Compound	System	Functional	Remark	Result
free-standing (111) slab of polar orthorhombic (Pca21) HfO$_{2}$ with 5 cation layers	polar axis along c, 1 HCl adsorbed on each surface per 45 Å² cell	PBEsol on r²SCAN+rVV10 geometries	not checked against measurements; includes the effect of the field from its faces' net charge	excess energy per surface area (mean of both faces, relative to the crystal and free HCl at 0 K) 0.787 J/m²; energy relative to the bulk monoclinic (P21/c) phase and free HCl at 0 K 280.7 meV per cation; energy change from the bare film (per HCl taken up, negative if favorable) -1.779 eV
free-standing (011) slab of nonpolar orthorhombic (Pbcn) ZrO$_{2}$ with 3 cation layers	Miller indices referred to a 5.0 × 5.6 × 5.2 Å cell, clean surface	one-shot HSE06 on r²SCAN+rVV10 orbitals and geometries	not checked against measurements; the Pbcn crystal isn't quite a minimum; the film left that phase as it relaxed, and what it became depends on the search	excess energy per surface area (mean of both faces, relative to the crystal) 1.291 J/m²; energy relative to the bulk monoclinic (P21/c) phase 1141.0 meV per cation
free-standing (011) slab of polar orthorhombic (Pca21) Hf$_{0.5}$Zr$_{0.5}$O$_{2}$ with 8 cation layers	polarization along the c axis, alternating Hf/Zr layers, coverage of 2 H$_{2}$O per 37 Å² on each surface	one-shot HSE06 on r²SCAN+rVV10 orbitals and geometries	not checked against measurements; includes the effect of the field from its faces' net charge; it may have no barrier to the lower form; only metastable	excess energy per surface area (mean of both faces, relative to the crystal and free H2O at 0 K) 0.351 J/m²; energy relative to the bulk monoclinic (P21/c) phase and free H2O at 0 K 168.9 meV per cation